Computed values

crystal	space group	theory	result
YRh₄Ge₂	Pnma	r2SCAN	shear modulus 64.7 GPa; Young's modulus (Y) 174 GPa; Poisson's ratio ν 0.34; mass density 9.86 g/cm³; incompressibility K 183 GPa; elastic anisotropy index Aᵁ 0.34
ScZrAl	I4mm	r2SCAN	C11 146 GPa; C12 32.3 GPa; C13 82.0 GPa; C33 102 GPa; C44 95.8 GPa; C66 37.3 GPa
Hg₂BeTe₃	Cmc2₁	r2SCAN+rVV10	C11 76.0 GPa; C12 38.2 GPa; C13 27.4 GPa; C22 78.7 GPa; C23 28.2 GPa; C33 92.0 GPa
La₄IrTe₂Se	P2/m	r2SCAN+rVV10	shear modulus 28.2 GPa; Young's modulus (Y) 73.6 GPa; Poisson's ratio ν 0.30; mass density 7.26 g/cm³; incompressibility K 62.3 GPa; elastic anisotropy index Aᵁ 0.63
Y₃NiPt₂In₃	P6̄2m	r2SCAN	electric field gradient (EFG) V_zz at indium nuclei -2.40 ×10²¹ V/m²; (V_xx − V_yy)/V_zz at the In site 0.60; magnitude of C_Q(In) 44.9 MHz; In NQR frequency ν_NQR (highest line) 7.26 MHz
Pd2SnBi	Pmmn	r2SCAN	mean Bader charge on palladium atoms -0.53 e; mean Bader charge on tin atoms 0.67 e; mean Bader charge on bismuth atoms 0.39 e
Hf2Co2Ir2InAl	P-4m2	r2SCAN	C11 320 GPa; C12 97.2 GPa; C13 152 GPa; C33 268 GPa; C44 111 GPa; C66 62.3 GPa
Zr₂Ga₂Al	Fdd2	r2SCAN	imaginary dielectric function ε_2 (interband only) at 3 eV 14; imaginary dielectric function ε_2 (interband only) at 5 eV 13